DFT results

Compound	Space group	System	expt.	Functional	Computed largest eigenvalue gap in the neighborhood of the Fermi level [eV]	Computed E_LUMO − E_HOMO [eV]
Mg2GeHfO6	R3, no. 146	-	-	HSEsol	5.796	5.796
InGa2Al5N8	P-42m	-	-	HSE06@PBE	3.605	3.605
Al2SeS	-	two-dimensional crystal	-	DFT (PBE)	2.084	2.084
SrSnMoO6	P312, no. 149	-	-	DFT (PBEsol)	2.008	2.008
aluminum nitride	-	biaxially strained by -1.5% in the (0001) plane	unstrained AlN (2H, P63mc): band gap 6.2 eV (300 K)	HSE06@PBE	5.717	5.717
Zr3Si3N8	R3, no. 146	-	-	PBE0@PBE	4.553	4.553
tin monoxide	Pmn21, no. 31	O-site F (F_O), on 1 of 16 sublattice sites	undoped SnO (P4/nmm): band gap 0.7 eV (indirect, approximate)	r²SCAN+D3(BJ)	1.443	0.000
cotunnite-type stannous chloride	-	Sn-site Sb (Sb_Sn), on 1 of 8 sublattice sites	undoped SnCl2 (Pnma): band gap 3.9 eV	r²SCAN+rVV10	1.474	1.150